near-interfacial V_O in an amorphous La2O3/SiO2 bilayer, both layers amorphous, 4.6 Å from interface 2 in a-SiO2, coordinated by 2 Si / TASK (remark: one site in one model; the defect moves or rebonds away from this site; not converged with the cell's size; an unsure charge correction; the same calculation in HSE06 missed its lab check) / transition level above valence band of amorphous La2O3 (+2/0): 2.75 eV
near-interfacial V_O in an amorphous La2O3/HfO2 bilayer, both layers amorphous, distance to interface 2 = 0.4 Å, in a-HfO2, nearest neighbors 3 × Hf, 1 × La / TASK (remark: one site in one model; the same calculation in HSE06 missed its lab check) / transition level above valence band of amorphous La2O3 (0/-1): 3.74 eV